With revTPSS, we obtain for Hf2Ti2CN3 (Cm) a mean density of states in a window of roughly ±0.2 eV centred on E$_F$ of 0.352 states/eV per atom.
Calculations on BeZnO$_2$ (P3m1) (+1.5% biaxial strain in the (0001) plane) with GW (G0W0@PBE) yield a calculated bandgap energy of 4.11 eV.
With WC, we obtain for CaAl2ZrO6 (R32) a calculated lowest direct band-gap energy E$_{dir}$ of 3.711 eV.
With GW (G0W0@PBE), we obtain for Ti$_2$GeO$_6$ (C222) a calculated lowest direct band-gap energy E$_{dir}$ of 6.304 eV.